Computed values

DFT (r2SCAN) predicts that tetragonal Nb₂Ru₅SiB₂ (space group P4/mbm) has a K_0 of 296 GPa.
DFT (r2SCAN) gives SnB4O7 (space group P-1) an average surface energy of the equilibrium crystal shape of 0.20 J m-2, an area fraction of the dominant facet family in the Wulff shape of 58 %, a Wulff shape flatness of 3.65, an elongation of the crystal's equilibrium form of 1.66, a sphericity Ψ of the equilibrium particle shape of 0.58 and a formation energy of a 5 nm nanoparticle of -2.309 eV atom⁻¹.
hybrid DFT (HSE06) predicts that monoclinic Tl₂Si₂O₇ (space group C2/m) has a magnetic moment of 0.00 μB per atom.
r2SCANh gives rhombohedral PtGe₂₃N₃₂ (space group R-3m) a calculated E_g (with SOC) of 3.13 eV, a density ρ of 6.96 g cm⁻³ and a formation energy with respect to competing phases of 147 meV/atom.
r2SCAN+rVV10 predicts that TbYSb2 (space group P-3m1) has a mean atomic volume of 30.5 Å^3/atom.
DFT (r2SCAN) predicts that BaCa3La6Sc4Mg6Ge10H6 (space group P4mm) (remark: the magnetic order is undecided) has a magnetic moment of 0.09 μB per atom.
r2SCAN+rVV10 predicts that Rb2Sb3 (space group Fmmm) has a K_0 of 13 GPa.
DFT (r2SCAN) gives RbTaNb12O33 (space group Pmmm) a formation energy of -2.87 eV atom⁻¹.
DFT (r2SCAN) gives orthorhombic V₅Mn₄FeCu₂ (space group Pmma) a density ρ of 7.07 g cm⁻³, a formation energy with respect to competing phases of 37 meV/atom, a cohesive energy (E_coh) of 4.19 eV atom⁻¹ and a density of states at the Fermi level of 0.47 per eV per atom.
DFT (r2SCAN) predicts that tetragonal Ti₂TaO₆ (space group P4₂/mnm) has a formation energy of -3.22 eV atom⁻¹.
DFT (r2SCAN) gives cubic Co₁₀GaB₃ (space group Fm-3m) a magnetic moment of 0.91 μB per atom.
DFT (r2SCAN) predicts that cubic Th₃Pt₃Sb₄ (space group I-43d) has a formation energy of -1.27 eV atom⁻¹.
r2SCAN+U, scaled to measurement predicts that Li2ZnF4 (space group P4122) has a r²SCAN+U emission energy E_em of Mn²⁺ of 1.95 eV.
HSE06+D3 gives monoclinic RbKLiAlAs₂ (space group C2/m) a magnetic moment of 0.00 μB per atom.
DFT (r2SCAN) predicts that cubic Zr₃AlC (space group Pm-3m) has a G of 85 GPa and an elastic modulus of 213 GPa.
DFT (r2SCAN) predicts that orthorhombic Mg₁₉TiO₂₀ (space group Cmmm) has a magnetic moment of 0.00 μB per atom.
r2SCAN+rVV10 predicts that tetragonal Pb₂Bi₂Cu₂O₄TeSe (space group P4mm) has a calculated bandgap energy of 0.00 eV.
r2SCAN+rVV10 predicts that orthorhombic Cu₂ThTe₃ (space group Cmcm) has a magnetic moment of 0.00 μB per atom.
DFT (r2SCAN) predicts that tetragonal Ag₂HgGeS₄ (space group I-42m) has an ionisation energy of a hydrogen-like donor of 8.5 meV, an effective Bohr radius of a hydrogenic donor of 61.0 Å and an effective static dielectric constant seen by a point charge of 13.9.
r2SCAN+rVV10 predicts that ReTe2 (space group P-1) has a density ρ of 9.36 g cm⁻³, a formation energy with respect to competing phases of 64 meV/atom and a cohesive energy (E_coh) of 4.35 eV atom⁻¹. When ReTe2 (orthorhombic, Pbca) is measured, the density is 9.712 g/cm³ (calculated from lattice constants).
DFT (r2SCAN) gives tetragonal Cr₃Ru₂CdGe (space group P4/nmm) a maximum on-site magnetic moment of 2.21 μ_B, a magnetisation μ_0M of 0.11 T and a magnitude of the spin polarization at the Fermi level of 37 %.
DFT (r2SCAN) gives triclinic Ag₁₅InSn₇TcSe₈S₁₆ (space group P1) a mean atomic volume of 25.6 Å^3/atom.
DFT (r2SCAN) predicts that orthorhombic LiYO₂ (space group Pnma) has a density ρ of 4.29 g cm⁻³, a formation energy with respect to competing phases of -11 meV/atom and a cohesive energy (E_coh) of 6.02 eV atom⁻¹. When LiYO2 (phase not stated) is measured, the density is 4.12 g/cm³.
DFT (r2SCAN) gives triclinic Ca₆Y₄CoNi₁₅GaSi₃ (space group P-1) a density ρ of 6.02 g cm⁻³, a formation energy with respect to competing phases of 93 meV/atom, a cohesive energy (E_coh) of 4.36 eV atom⁻¹ and a density of states at the Fermi level of 0.59 per eV per atom.